1. Ga/P co-substituted rutile TiO2 (1 Ga and 1 P per 16 f.u., each replacing one Ti), lowest-energy arrangement identified, unstressed, P1, a ≤ b in the ideal rutile setting, single-domain constant-strain response at 0 K: GGA-PBEsol (remark: the same calculation in r2SCAN+rVV10 missed its lab check; the rutile cell can't hold a distortion that may lower it; seems to include a switch that may be irreversible; the cell is polar, so this may be a frozen ferroelectric's response; undoped rutile TiO2 comes out much too soft) permittivity between fields of ±1 MV/cm (along c) 191, polarization induced by 1 MV/cm (along c, in the stiffer sense) 12.66 μC/cm², energy density stored at 1 MV/cm (along c, in the stiffer sense) 6.18 J/cm³, polarization induced by 1 MV/cm (along c, in the softer sense) 21.07 μC/cm², energy density stored at 1 MV/cm (along c, in the softer sense) 7.77 J/cm³
2. TiO2 (anatase, 16 f.u.) with Bi on 1 of the Ti sites and 1 H in interstitial positions, lowest-energy configuration located, no residual stress, space group Pm, ideal anatase a ≤ b, single domain, 0 K, constant-strain (clamped) conditions: GGA-PBEsol (remark: the same calculation in r2SCAN+rVV10 missed its lab check) permittivity between fields of ±1 MV/cm (along b) 59.5, polarization induced by 1 MV/cm (along b) 5.18 μC/cm², energy density stored at 1 MV/cm (along b) 2.55 J/cm³